crystal; space group; functional; ΔEf [eV atom⁻¹]
monoclinic K2SeTe2Tl2; No. 12; r2SCAN+rVV10; -0.7
L10 CoPt; No. 123; DFT (r2SCAN); -0.1
tetragonal Mn-Zn-Al compound MnZnAl2; No. 139; DFT (r2SCAN); -0.2
tetragonal Nb-Rh-Pt compound Nb3Rh2Pt; No. 123; DFT (r2SCAN); -0.5